Computed values

We ran r2SCAN meta-GGA on γ-MnP4 and found that its density of states effective mass for electrons is 6.7 m_0, its 300 K effective density of conduction-band states NC is 4.3e+20 per cm³, its energy separation to the next conduction band is 0.09 eV, its hole effective mass mp* is 1.5 m_0, its valence band DOS mass is 1.7 m_0 and its effective density of states at the valence band edge at 300 K is 5.8e+19 per cm³. When SrAu2In intermetallic (R-3m) is calculated with r2SCAN meta-GGA, the hyperbolic window width is 0.00 eV and the ⟨ε2^inter⟩ (800–2500 nm) is 17. We ran r2SCAN meta-GGA on Cu7Ag intermetallic (I4/mmm) and found that its ωp is 8.79 eV, its rms band velocity at the Fermi level is 11.3 ×10⁵ m/s, its figure of merit ρ0λ is 7.33 ×10⁻¹⁶ Ω m², its ωp,min is 8.76 eV, its largest intraband plasma frequency is 8.80 eV and its product of resistivity and electron mean free path along the most favourable axis is 7.28 ×10⁻¹⁶ Ω m². We ran r2SCAN meta-GGA on La2Ga3Al2 (Cmcm) and found that its intensity reflection coefficient at 450 nm is 58 %, its intensity reflection coefficient at 550 nm is 59 %, its intensity reflection coefficient at 633 nm is 60 % and its intensity reflection coefficient at 650 nm is 60 %. We ran r2SCAN meta-GGA on FeRh4CuIn2 intermetallic (P4/mmm) and found that its atomic volume is 14.8 A^3/atom. When Pu2Br4F (R-3m) is calculated with r2SCAN+rVV10, the magnetic moment is 1.57 μ_B/atom. When Sc3Ni2Ir intermetallic (P-3m1) is calculated with r2SCAN meta-GGA, the ωp is 4.48 eV, the rms band velocity at the Fermi level is 4.68 ×10⁵ m/s, the figure of merit ρ0λ is 12.2 ×10⁻¹⁶ Ω m², the ωp,min is 4.41 eV, the largest intraband plasma frequency is 4.51 eV and the product of resistivity and electron mean free path along the most favourable axis is 12.0 ×10⁻¹⁶ Ω m². We ran r2SCAN meta-GGA on the cesium yttrium actinium oxide Cs3YAc2O6 (C2/m) and found that its effective mass of holes in a direction inclined at 15° to [10−1] is 1.6 m_0, its hole effective mass along b is 3.9 m_0 and its effective mass of holes in a direction inclined at 9° to [101] is 5.9 m_0. We ran r2SCAN shifted to the HSE06 gap on the cesium plutonium fluoride Cs2PuF6 (P-3m1) and found that its direct optical absorption onset E_onset at 1 μm⁻¹ is 6.89 eV, its theoretical absorption onset energy minus bandgap is 2.91 eV, its direct optical absorption onset E_onset at 10 μm⁻¹ is 7.66 eV, its direct contribution to the absorption coefficient at 589 nm is 0.00 per μm and its η_max of an ideal 0.5 μm thick solar cell (direct transitions only) is 0.0 %. We ran r2SCAN+rVV10 on Bi3Te2S2 (C2/m) and found that its crystallographic density Dx is 6.99 g/cm3. When the strontium silver germanide SrAg3Ge (P4/nmm) is calculated with r2SCAN meta-GGA, the reflection dip wavelength λ_dip is 690 nm and the reflectivity at the bottom of the spectral dip is 57 %. When LiBa4Pu3O12 (C2/m) is calculated with r2SCAN shifted to the HSE06 gap, the RI at 589 nm (close to the ab-plane normal) is 2.08, the real part of the refractive index for E ∥ b at 589 nm is 2.09 and the n (λ = 589 nm, E at 6° to a) is 2.17. We ran r2SCAN+rVV10 on InBi intermetallic (Immm) and found that its resistivity–mean free path product along the worst axis is 11.9 ×10⁻¹⁶ Ω m². We ran HSE06 hybrid DFT on the uranium americium nitride UAm2N4 (Pbam) and found that its theoretical smallest valence-to-conduction band separation at the same k-point is 1.65 eV. We ran r2SCAN+U on TlBa2Cu2CmO7 (Pmm2) and found that its occupation n_3d per Cu atom is 9.2, its occupied Cu 3d band center relative to the valence band maximum is -4.40 eV, its occupation number n_6d per Cm atom is 1.2, its mean energy of filled Cm 6d states referenced to the top of the valence band is -3.88 eV, its occupation number n_5f per Cm atom is 7.1 and its mean energy of filled Cm 5f states referenced to the top of the valence band is -1.29 eV. We ran r2SCAN+U shifted to the HSE06 gap on Ni7(TeO3)6Cl2 (R-3) and found that its n⊥c (λ = 589 nm) is 2.04 and its index of refraction along c at a wavelength of 589 nm is 2.08.